Simulation summary

## SiO<sub>2</sub> on InGaZnO<sub>4</sub> (both amorphous), In atom (bonded to 4 O at 2.09 to 2.15 Å and 1 F at 2.10 Å; bonded to the added F; 0.8 Å into the amorphous InGaZnO4 from the interface) at an O vacancy with added 2 F (charge 0; 1.3 Å into the amorphous InGaZnO4 from the interface) in a stack
r²SCAN ΔSCF on HSE06 geometries results
remark: atoms' shifts narrowly missed their lab check; one small model of the interface
core-level In 3d binding-energy shift (relative to the mean line inside the amorphous InGaZnO4 without the defect): 1.29 eV

## InGaZnO<sub>4</sub> (amorphous, low density, 5.53 g/cm³), In atom (neighbours O at 2.04, 2.06, 2.15, 2.20, 2.53 and 2.59 Å; nearest metal Zn at 2.98 Å), quenched, defect-free, sample ID 4
r²SCAN ΔSCF results
remark: not checked against measurements; a learned potential made the glass
core-level In 3d binding-energy shift (relative to its element's mean in the defect-free film): 0.11 eV

## a-In-Zn-O (cation ratio In:Zn = 5:1), In atom (neighbours O at 2.06, 2.12, 2.12, 2.26, 2.36 and 2.58 Å; nearest metal Zn at 2.92 Å), quenched, defect-free, sample ID 1
r²SCAN ΔSCF results
remark: not checked against measurements; a learned potential made the glass
core-level In 3d binding-energy shift (relative to its element's mean in the defect-free film): 0.32 eV

## amorphous In-Ga-Zn oxide (In:Ga:Zn = 4:2:3), In atom (with a share of the trapped electrons; neighbours O at 2.08, 2.13 and 2.17 Å; nearest metal In at 2.84 Å; 1.72 Å from the defect) at an O vacancy (charge 0; the missing O was bonded to 2 In and 2 Zn; nearest metals In at 1.7 Å, In at 2.2 Å, Zn at 2.2 Å, Zn at 2.6 Å and In at 3.4 Å)
r²SCAN ΔSCF results
remark: not checked against measurements; a learned potential made the glass
core-level In 3d binding-energy shift (relative to its element's mean in the defect-free film): -0.29 eV

## zinc-blende indium(III) phosphide [F-43m], hydrogen-hydrogen pair (H<sub>i</sub>–H<sub>i</sub>), charge 0, atom: In with 4 P at 2.54 to 2.59 Å, 2.4 Å from the defect
HSE06 ΔSCF on r²SCAN geometries results
remark: such values missed their lab check, which had only other elements; one k-point can split like atoms by about 0.3 eV
core-level In 3d binding-energy shift (relative to the perfect crystal): 0.01 eV

## amorphous InGaZnO_x (In/Ga/Zn molar ratio 5/1/3), metal with a share of the trapped electrons at an O vacancy holding one H (charge -1; with two electrons trapped on metals)
r²SCAN ΔSCF results
remark: not checked against measurements; a learned potential made the glass; without the cell's charged background, about 0.2 eV higher per unit of positive charge; most sites may ionize in a larger cell; most sites are probably less stable than at charge +1
core-level In 3d binding-energy shift (relative to its element's mean in the defect-free film, mean over 10 sites where that is In): -0.39 eV
core-level In 3d binding-energy shift (relative to its element's mean in the defect-free film, lowest of 10 sites where that is In): -0.66 eV
core-level In 3d binding-energy shift (relative to its element's mean in the defect-free film, highest of 10 sites where that is In): -0.10 eV
core-level In 3d binding-energy shift (relative to its element's mean in the defect-free film, mean over the 3 sites where it's bonded to 4 O): -0.41 eV
core-level In 3d binding-energy shift (relative to its element's mean in the defect-free film, mean over the 4 sites where it's bonded to 5 O): -0.43 eV

## amorphous InGaZnO_x (In/Ga/Zn molar ratio 1/4/1), In atom (with a share of the trapped electrons; neighbours O at 2.13, 2.17, 2.20 and 2.63 Å; nearest metal In at 2.92 Å; 4.36 Å from the defect) at interstitial H (charge -1; as a hydroxyl; nearest metals Ga at 2.4 Å, Zn at 2.6 Å, In at 2.8 Å, In at 2.9 Å and Ga at 3.2 Å)
HSE06 ΔSCF on r²SCAN geometries results
remark: not checked against measurements; a learned potential made the glass; metals trap two of the electrons, and in HSE06 such forms are almost never as stable as charge +1; without the cell's charged background, about 0.2 eV higher per unit of positive charge
core-level In 3d binding-energy shift (relative to its element's mean in the defect-free film): -0.77 eV

## amorphous Al<sub>2</sub>O<sub>3</sub> on the (001) surface of bixbyite In<sub>2</sub>O<sub>3</sub>, In atom (bonded to 6 O at 2.12 to 2.24 Å; 5.9 Å into the bixbyite In2O3 from the interface) in a stack
r²SCAN ΔSCF on HSE06 geometries results
remark: atoms' shifts narrowly missed their lab check; one small model of the interface
core-level In 3d binding-energy shift (relative to the mean line inside the bixbyite In2O3): 0.04 eV

## amorphous In-Ga-Zn oxide (In:Ga:Zn = 4:1:1), In atom (with a share of the trapped electrons; neighbours O at 2.10, 2.16, 2.23 and 2.34 Å; nearest metal In at 2.74 Å; 4.59 Å from the defect) at interstitial H (charge -1; as a hydroxyl; nearest metals Ga at 2.5 Å, In at 2.6 Å, In at 2.7 Å, Ga at 2.8 Å and In at 3.1 Å)
r²SCAN ΔSCF results
remark: not checked against measurements; a learned potential made the glass; metals trap two of the electrons, and in HSE06 such forms are almost never as stable as charge +1; includes a lasting rearrangement of the glass; without the cell's charged background, about 0.2 eV higher per unit of positive charge
core-level In 3d binding-energy shift (relative to its element's mean in the defect-free film): -0.32 eV

## In<sub>2</sub>O<sub>3</sub> in the amorphous state, In atom (neighbours O at 2.12, 2.15, 2.18, 2.21 and 2.26 Å; H at 1.91 Å; nearest metal In at 3.23 Å; 1.91 Å from the defect) at an O vacancy holding one H (charge +1; as H on metal; the missing O was bonded to 4 In; nearest metals In at 1.9 Å, In at 2.2 Å, In at 2.3 Å, In at 2.5 Å and In at 3.7 Å)
HSE06 ΔSCF on r²SCAN geometries results
remark: not checked against measurements; a learned potential made the glass; without the cell's charged background, about 0.2 eV higher per unit of positive charge
core-level In 3d binding-energy shift (relative to its element's mean in the defect-free film): 0.04 eV

## amorphous InGaZnO_x (In/Ga/Zn molar ratio 10/1/1), In atom (with a share of the trapped electrons; neighbours O at 2.08, 2.16, 2.30 and 2.34 Å; nearest metal Ga at 3.25 Å; 1.74 Å from the defect) at an O vacancy (charge 0; the missing O was bonded to 4 In; nearest metals In at 1.7 Å, In at 2.3 Å, In at 2.6 Å, In at 2.7 Å and Ga at 3.4 Å)
r²SCAN ΔSCF results
remark: not checked against measurements; a learned potential made the glass; it may ionize in a larger cell
core-level In 3d binding-energy shift (relative to its element's mean in the defect-free film): -0.77 eV

## amorphous InGaZnO_x (In/Ga/Zn molar ratio 1/1/4), In atom (neighbours O at 2.07, 2.10, 2.12, 2.21, 2.30 and 2.33 Å; nearest metal Zn at 2.97 Å), quenched, defect-free, sample ID 4
HSE06 ΔSCF on r²SCAN geometries results
remark: not checked against measurements; a learned potential made the glass
core-level In 3d binding-energy shift (relative to its element's mean in the defect-free film): -0.05 eV